Computed values

With RPBE on rescaled r²SCAN geometries, we obtain for a single H atom inserted into amorphous W2N (in one cell, at the most stable site, with nearby atoms N 1.02, N 2.17, N 2.42 Å away, without zero-point energy) (remark: not checked against measurements; the glass itself settled at a site, which makes this unsure; a learned potential made the glass) an energy of solution per solute atom at the most favorable site with respect to gas-phase H2 of -0.32 eV. Calculations on the gas-phase dissociative electron attachment e⁻ + AcOnBu → CH3CH2CH2CHOC(O)CH3⁻ + H (parent molecule: butyl acetate) with PBE0-D3(BJ)//ωB97X-D3(BJ) (remark: not checked against measurements) yield a thermodynamic threshold energy at 0 K of 3.58 eV. With r2SCAN meta-GGA, we obtain for vacancy-assisted diffusion of substitutional nitrogen on carbon sites in rocksalt TiC (path: the lowest for long-range travel) (remark: not checked against measurements) an E_mig of 3.94 eV. With PBEsol + Boltzmann transport with a constant mean free path, we obtain for YPdGa (Pnma, orthorhombic) (r2SCAN structure, axes b < a < c) (remark: the same calculation in r2SCAN missed its lab check) an ordinary RH (B ∥ a, B → 0, 295 K) of -1.52 ×10⁻¹⁰ m³/C, a low-field ordinary Hall constant at 295 K for a field applied along the b direction (positive if hole-like) of -1.58 ×10⁻¹⁰ m³/C, a RH (ordinary, B → 0, B ∥ c, T = 295 K, negative if electron-like) of -0.123 ×10⁻¹⁰ m³/C and a direction-averaged initial slope dρ_H/dB of the ordinary Hall resistivity at 295 K (negative if electron-like) of -1.07 ×10⁻¹⁰ m³/C. With HSE06 on r²SCAN geometries, we obtain for a Zn atom (bonded to 4 O at 1.94 to 2.03 Å) in non-crystalline In–Ga–Zn oxide with [In]:[Ga]:[Zn] = 3:1:2 (defect-free, quenched sample 3) (remark: such values missed their lab check; a learned potential made the glass) a ⁶⁷Zn C_Q of 21.5 MHz. With PBEsol on r²SCAN+rVV10 geometries, we obtain for 180° domain wall on (010) in ferroelectric orthorhombic Pca2_1 ZrO2 with Al substituted for Zr at the wall (with the tetragonal pattern kept and the polar layers in register, charge -1, defect at (0, 0, 0) of the non-polar parent's cell, one defect per 54 Å² of wall, wall moving with oxygen staying in its cation tetrahedron) (remark: not checked against measurements; the wall slides freely from some places; uncorrected for its images' field, which can attract the wall) an energy barrier for the domain wall to step through the defect in the easier direction of 0.116 eV, a barrier to the wall stepping through the defect in the less favorable direction of 0.241 eV, an Ea for domain-wall motion past the defect (overall, easy direction) of 0.478 eV and an Ea for domain-wall motion past the defect (overall, hard direction) of 0.479 eV. Calculations on the reaction O-In(NMe2)2* + H2O → O-In(NMe2)(OH)* + HNMe2 (co-reactant's ligand exchange; following O-H* + In(NMe2)3 → O-In(NMe2)2* + HNMe2; the grafted In is bonded to one O and one OH of the surface) on amorphous InGaZnO4 surface with an OH density of 6.9 nm⁻² (1.16 nm² cell) with r²SCAN+rVV10 (remark: one patch of a glass that a learned potential made) yield a ΔZPE‡ (transition state minus adsorbed state) of -0.12 eV, a ZPE correction to the apparent activation barrier, measured from the separated reactants of -0.03 eV, a ZPE shift of the initial-state adsorption energy (before reaction) of 0.09 eV and a zero-point correction to ΔE_rxn, from the separated reactants to the separated products of 0.07 eV. With rev-vdW-DF2//r²SCAN+rVV10, we obtain for the reaction O-HfBr3* + NH3 → O-HfBr2(NH2)* + HBr (co-reactant's ligand exchange; following O-H* + HfBr4 → O-HfBr3* + HBr; the grafted Hf is bonded to one O and one OH of the surface) on low-cristobalite SiO2(101) with 4.9 single silanol groups per square nanometre (1.63 nm² cell) (remark: r2SCAN+rVV10 missed its lab check on barriers) a transition-state energy relative to the adsorbed state of 1.75 eV, an apparent activation energy (TS relative to the separated reactants) of 0.61 eV, an activation energy of the reverse reaction starting from the adsorbed products of 0.27 eV and an overall barrier height, largest energy difference between any state and a later, higher one, counting desorption of 2.00 eV. With DFT (PBEsol), we obtain for Au cluster with 2 atoms on Ir(111) (unreacted with the surface) (remark: the same calculation in r2SCAN+rVV10 missed its lab check) an energy of the heaped or upright form less the flat-lying form of 1.48 eV. With RPBE//rev-vdW-DF2, we obtain for the dissociation of Ta(NH3)I* into Ta(NH2)I* and H* on N-terminated ε-TaN(10-11) (remark: this method puts whole depositions too far uphill) a ΔE of reaction with adsorbates at infinite separation of -1.39 eV. With DFT (PBEsol), we obtain for polar orthorhombic (Pca21) ZrO2 with Si on 6.25% of the cation sites ((001) film at -3% biaxial strain, one quasi-random Zr30Si2O64 cell, uniform polarization reversal through the tetragonal structure) (remark: not checked against measurements; the tetragonal structure is distorted) a ferroelectric switching barrier of 59.5 meV per formula unit, an energy difference between the reversed and initial states at fixed dopant positions of 13.1 meV per formula unit and a Ps along c (ΔP/2) of 58.2 μC cm⁻². With r²SCAN+rVV10, we obtain for tetrakis(dimethylamido)titanium adsorbed on a full inhibitor layer of (dimethylamino)trimethylsilane (bound by SiMe3(NMe2) + H* → SiC3H9* + C2H7N; 3.4 per nm²) on amorphous TiO2 with 4.1 OH per nm² (1.46 nm² cell) (remark: one patch of a glass that a learned potential made) a nearest molecule-to-inhibitor H-H distance of 2.27 angstrom, a height of the precursor Ti atom above the topmost heavy atom of the undisturbed layer of 1.9 angstrom and a net Bader charge of the adsorbed molecule of 0.01 e.